Calculated properties

According to HSE06 on r2SCAN geometries, cubic SiC (3C, F-43m) with 3.12% of the carbon atoms replaced by manganese (1.5×10²¹ cm⁻³) (periodic array of neutral dopants, at the undoped r2SCAN lattice, site symmetry m, no spin-orbit coupling) (remark: not checked against measurements; another form is close in energy, and other methods may prefer it) has a magnetic moment per impurity atom of 1 μB, a magnetisation projected onto the Mn atom of 1.46 μB and a magnetic moment on the atoms neighboring Mn of -0.18 μB.

At the HISS level, the vacancy-F pair (VC–FC) in 4H-SiC (on the quasi-cubic site of C and the quasi-cubic site of C, net spin 1 μB at charge 0 and 0 μB at charge -1) (remark: this method missed its lab check) shows a transition level ε(0/-) measured from the VBM of 2.65 eV and a transition level ε(0/-) measured down from the CBM of 1.04 eV.

According to hybrid DFT (HSE06), interstitial H near the Al2O3/Ge(001) interface (2.2 Å into the Ge from interface 2, the lower (001) face of Ge against Al2O3, bonded to 1 O at charge +1, bonded to 1 Ge at charge -1) (remark: one site in one model; one charge is only metastable; its depth differs with its charge; this method missed its lab check; includes rebonding) has a mass-weighted distortion ΔQ (+1/-1) of 12.0 amu^½ Å.

At the hybrid DFT (HSE06) level, Al on Ga's site next to Be on Ga's site in β-Ga2O3 (C2/m) (charge +1, spin 1, on the Ga site with 4 O at a mean 1.84 Å and the Ga site with 6 O at a mean 2.00 Å, about C1 symmetry, nucleus: O with 3 Ga at 1.87 to 1.98 Å, 4.65 Å from the atom with the most spin) shows a site-projected net spin of p character (PAW sphere) of 0.187 electrons.